DFT results

α-cristobalite SiO2(101) surface with 4.9 single silanol groups/nm², reaction Ga-O-H* + ZrCl4 → Ga-O-ZrCl3* + HCl (next cycle's ligand exchange; following O-H* + GaMe3 → O-GaMe2* + CH4 and then O-GaMe2* + H2O → O-GaMe(OH)* + CH4 and then O-GaMe(OH)* + H2O → O-Ga(OH)2* + CH4; the grafted Ga is bonded to one O and one OH of the surface), 1.63 nm² cell; transition-state theory on RPBE//r2SCAN+rVV10 (remark: r2SCAN+rVV10 missed its lab check on barriers; the starting surface has a lower form); log10 k for the surface reaction of the adsorbed reactant (k in s⁻¹, 100 °C): 2.6; log10 k for the surface reaction of the adsorbed reactant (k in s⁻¹, 200 °C): 4.9; log10 k for the surface reaction of the adsorbed reactant (k in s⁻¹, 300 °C): 6.3; log10 k for the surface reaction of the adsorbed reactant (k in s⁻¹, 400 °C): 7.4
β-Si3N4(0001) with 6.0 NH2 and 6.0 NH per nm², etch step (*N)2(*NH)Si(OCH3) + HF(g) → (*N)2SiF(OCH3)···*NH2 (HF adding across the Si-N back bond (to *NH)), 1.50 nm² cell; transition-state theory on r2SCAN+rVV10 (remark: this method missed its lab check on barriers); log₁₀ of the surface reaction rate constant k (s⁻¹) from the adsorbed state at 25 °C: -13.1; log₁₀ of the surface reaction rate constant k (s⁻¹) from the adsorbed state at 250 °C: -2.1; log₁₀ of the surface reaction rate constant k (s⁻¹) from the adsorbed state at 600 °C: 3.7
Ge(100)-(2×1), with one H on each dimer atom, reaction Ge-H* + Zr(NMe2)4 → Ge-Zr(NMe2)3* + HNMe2 (ligand exchange on a hydrogen-ended surface), 1.28 nm² cell; transition-state theory on r2SCAN+rVV10 (remark: not checked against measurements); log10 k (s⁻¹) for barrier crossing from the adsorbed state, 100 °C: 9.7; log10 k (s⁻¹) for barrier crossing from the adsorbed state, 200 °C: 10.3; log10 k (s⁻¹) for barrier crossing from the adsorbed state, 300 °C: 10.7; log10 k (s⁻¹) for barrier crossing from the adsorbed state, 400 °C: 11.0